Computed values

Within r²SCAN+rVV10//rev-vdW-DF2, NH2 adlayer on the Rh(100) surface (surface cell area 1.16 nm²) is found to have an integral formation energy per adsorbate at 0.9 nm⁻², NH3(g)/H2(g) references of -0.92 eV, an integral formation energy per adsorbate at 3.4 nm⁻², NH3(g)/H2(g) references of -0.88 eV, an integral formation energy per adsorbate at 5.2 nm⁻², NH3(g)/H2(g) references of -0.84 eV, an integral formation energy per adsorbate at 6.9 nm⁻², NH3(g)/H2(g) references of -0.80 eV, an integral formation energy per adsorbate at 8.6 nm⁻², NH3(g)/H2(g) references of -0.63 eV and an integral formation energy per adsorbate at 10.3 nm⁻², NH3(g)/H2(g) references of -0.46 eV.
an adlayer of acac on Ir(100) (1.19 nm² cell, acac: acetylacetonate) was studied in rev-vdW-DF2 (remark: not checked against measurements), where its integral formation energy per adsorbate at 0.8 nm⁻² coverage, vs. CH4(g), H2O(g) and H2(g) equals 3.57 eV, its integral formation energy per adsorbate at 1.7 nm⁻² coverage, vs. CH4(g), H2O(g) and H2(g) equals 3.43 eV, its integral formation energy per adsorbate at 2.5 nm⁻² coverage, vs. CH4(g), H2O(g) and H2(g) equals 3.92 eV, its integral formation energy per adsorbate at 3.4 nm⁻² coverage, vs. CH4(g), H2O(g) and H2(g) equals 4.23 eV and its integral formation energy per adsorbate at 5.0 nm⁻² coverage, vs. CH4(g), H2O(g) and H2(g) equals 5.12 eV.
Within r²SCAN+rVV10//rev-vdW-DF2, a CHC adlayer on the Al/Cu-terminated (101) surface of θ-CuAl2 (surface cell area 1.41 nm²) (remark: not checked against measurements; the surface itself rearranges; lies above a mixture of thinner and denser layers in rev-vdW-DF2) is found to have an integral formation energy per adsorbate at 7.1 nm⁻², CH4(g)/H2(g) references of 3.76 eV and an integral formation energy per adsorbate at 9.9 nm⁻², CH4(g)/H2(g) references of 4.00 eV.
Within r²SCAN+rVV10//rev-vdW-DF2, an adlayer of EtCp on Al-terminated NiAl(100) (surface cell area 1.49 nm²) (remark: not checked against measurements) is found to have an integral formation energy per adsorbate at 4.7 nm⁻², CH4(g)/H2(g) references of 6.91 eV.